Simulation summary

HISS run on (11-20) trigonal Br6CsMnY surface (space group P312), 10.5 Å slab finished: total magnetic moment per atom = 0.56 Bohr magnetons per atom
r2SCAN run on rhombohedral AgCo4MnSeTe7 (space group R3m) finished: total magnetic moment per atom = 0.29 Bohr magnetons per atom
HSE06 run on (100) tetragonal CoHfPt2 surface (space group I4/mmm), 3.9 Å slab (remark: doubtful) finished: total magnetic moment per atom = 0.39 Bohr magnetons per atom
r2SCAN run on HfNb2TiO8 (space group Cmm2) finished: total magnetic moment per atom = 0.17 Bohr magnetons per atom
r2SCAN+rVV10 run on monoclinic manganese gallate (MnGa2O4) (space group C2/m), (110) surface, 5.7 Å slab (remark: not the ground state) finished: total magnetic moment per atom = 0.71 Bohr magnetons per atom
PBEsol run on (110) tetragonal Mn5Nb4V surface (space group P4/mmm), 8.5 Å slab (remark: doubtful) finished: total magnetic moment per atom = 0.25 Bohr magnetons per atom
PBEsol run on (100) tetragonal Co4Ni2Ru surface (space group I4mm), 5.0 Å slab (remark: doubtful: the cells may differ in a second way, such as a distortion that only some of them made, so their differences needn't come from the stated change) finished: total magnetic moment per atom = 1.18 Bohr magnetons per atom
HISS run on FeCo3Ni12 (space group Amm2) (remark: doubtful: the run may have ended in a false, metastable or unconverged electronic or spin state) finished: total magnetic moment per atom = 1.15 Bohr magnetons per atom
HSE06 run on La3N6Ta2, (101) thin film, thickness ~12 Å, Cr replacing the outermost Ta atoms finished: total magnetic moment per atom = 0.13 Bohr magnetons per atom
r2SCAN run on monoclinic copper germanate (CuGeO3) (space group P21/c) (remark: doubtful: two programs disagree under PBEsol) finished: total magnetic moment per atom = 0.20 Bohr magnetons per atom
HSE06 run on monoclinic AgCo2Ni3Sn2 (space group Pm) finished: total magnetic moment per atom = 0.51 Bohr magnetons per atom
r2SCAN+rVV10 run on Ti4CoAg (space group P4/mmm), (110) surface, 8.3 Å film finished: total magnetic moment per atom = 0.38 Bohr magnetons per atom
r2SCAN run on (101) tetragonal Fe2MnNi3 surface (space group P4/mmm), 7.2 Å slab finished: total magnetic moment per atom = 1.94 Bohr magnetons per atom
PBEsol run on (10-10) trigonal Al5Co surface (space group P-3m1), 12.1 Å slab finished: total magnetic moment per atom = 0.07 Bohr magnetons per atom
PBEsol+SOC run on YbMn2Ge2 (space group I4/mmm), (100) surface, 5.8 Å film (remark: 4f moments left out) finished: total magnetic moment per atom = 1.00 Bohr magnetons per atom
PBEsol run on Co3Ga2Sn2 (space group C2/m) (remark: doubtful: it relaxed to a cell whose proportions differ from the given one's by over 8%) finished: total magnetic moment per atom = 0.10 Bohr magnetons per atom